Computed values

decomposition of adsorbed CCCHO to adsorbed HCO and adsorbed C2 on the Mo(111) surface
functional: rev-vdW-DF2
remark: not checked against measurements
reaction energy with each species adsorbed separately: 0.10 eV

the reaction H2* → 2 H* on Ru(0001) precovered with 2.0 CH2CHCHCH2 per nm², 1.02 nm² cell
functional: rev-vdW-DF2
remark: not checked against measurements; an adsorbed state may be short-lived
reaction energy with each species adsorbed separately: -0.72 eV

reaction MoH2Cp2* → MoH2(Cp)* + (Cp)* on Si-terminated hexagonal MoSi2(10-11)
functional: optB88-vdW//rev-vdW-DF2
remark: this method puts whole depositions too far uphill
reaction energy with each species adsorbed separately: -1.40 eV

dehydrated surface of amorphous SiO2 bearing strained, exposed Si centers and 1.4 free OH groups per square nanometer, reaction O-H* + Ru(tmm)(CO)3 → O-Ru(CO)3(tmm·H)* (Ru(tmm)(CO)3 = tricarbonyl(trimethylenemethane)ruthenium), 1.45 nm² supercell
functional: optB88-vdW//r²SCAN+rVV10
remark: not checked against measurements; one patch of a glass that a learned potential made; the slab has a lower form
ΔE, separated reactants → adsorbed products: -1.06 eV

reaction Cu(Me-amd)* + O* → Cu* + CH3NC(CH3)(O)NCH3* on Cu(111), Me-amd: N,N'-dimethylacetamidinate
functional: rev-vdW-DF2
remark: this method puts whole depositions too far uphill
reaction energy with each species adsorbed separately: 1.24 eV

CH3OH* → CH2OH* + H* on Rh(111) already carrying 6.0 × 10¹⁴ Cl adatoms/cm², surface cell area 1.01 nm²
functional: RPBE//rev-vdW-DF2
remark: not checked against measurements
reaction energy with each species adsorbed separately: 0.44 eV

Ir(111) with 1.0×10¹⁴ Cl/cm² on its terrace, etch step *IrCl3 + *Cl → IrCl4(g) (the Ir is an adatom, and takes Cl from the terrace), 1.02 nm² surface cell
functional: rev-vdW-DF2//r²SCAN+rVV10
remark: not checked against measurements; the open-shell product is less sure
reaction energy including product desorption: 4.62 eV
energy to desorb the gaseous product: 4.63 eV

MoO2NCl* → MoO2N* + Cl* on the Mo/N-terminated β-Mo2N(001) surface
functional: r²SCAN+rVV10//rev-vdW-DF2
remark: this method puts whole depositions too far uphill
reaction energy with each species adsorbed separately: -0.13 eV

WOCl4* + B* → WOCl3* + BCl* on W(110)
functional: rev-vdW-DF2
remark: this method puts whole depositions too far uphill
reaction energy with each species adsorbed separately: -0.66 eV

TiN(100) (clean surface), reaction MoCl5 → MoCl4* + Cl* at a full inhibitor layer of pyridine (bound by pyridine → C5H4N* + ½ H2; 4.5 per nm²), 1.78 nm² supercell
functional: rev-vdW-DF2//r²SCAN+rVV10
remark: not checked against measurements
ΔE, separated reactants → adsorbed products: -1.90 eV

CH3CCHC(CH3)O* fragmentation step giving CH3C(CH)O* + CH3C* on a CoAl(110) slab with an Al/Co mixed termination
functional: rev-vdW-DF2
remark: not checked against measurements
reaction energy with each species adsorbed separately: -0.56 eV

bare β-Si3N4(10-10), etch step SF4(g) → F (on 1 Si) + SF3 (on 2 N), with the surface's N-Si and N-Si parted (SF4 breaking its S-F bond), 1.32 nm² cell
functional: rev-vdW-DF2//r²SCAN+rVV10
remark: not checked against measurements
product energy minus the sum of the isolated reactant energies: -4.17 eV

glassy As2Se3, reaction As-Se + H2O → As-OH + H-Se of one molecule with one As-Se bond, lowest located in a site search for this bond type
functional: r²SCAN on r²SCAN+rVV10 geometries
remark: the same calculation in r2SCAN+rVV10 missed its lab check on reaction energies; a learned potential made the glass; includes a lasting rearrangement of the glass
reaction energy relative to the gas-phase molecule and the pristine glass (negative = exothermic): 0.41 eV

hydroxylated m-HfO2(001) with 7.6 bridging OH groups per nm², reaction O-H* + O-HfCl3* → (O)2HfCl2* + HCl (later ligand exchange; following O-H* + HfCl4 → O-HfCl3* + HCl; the grafted Hf is bonded to two O and one OH of the surface; one surface proton has also moved), 1.06 nm² surface cell
functional: r²SCAN+rVV10
remark: not checked against measurements
reaction energy to separated products at the most favourable site found: 1.61 eV

elementary step SiI3N(CH3)2* + * → SiI2N(CH3)2* + I* on TaSi2(10-12) with Si termination
functional: r²SCAN+rVV10//rev-vdW-DF2
remark: not checked against measurements; the surface itself rearranges
reaction energy with each species adsorbed separately: -1.91 eV

decomposition of adsorbed CH2C(O)CHC(CH2)O to adsorbed CH2C(CH)O and adsorbed CH2CO on the Ni(111) surface
functional: RPBE//rev-vdW-DF2
remark: not checked against measurements
reaction energy with each species adsorbed separately: 0.82 eV

dissociation of SiH3N(C(CH3)(NCH(CH3)2))(CH(CH3)2)* into iPr-amd* and SiH3* on Ni-terminated δ-Ni2Si(100) (b < a < c setting), iPr-amd: N,N'-diisopropylacetamidinate
functional: optB88-vdW//rev-vdW-DF2
remark: not checked against measurements
reaction energy with each species adsorbed separately: -0.51 eV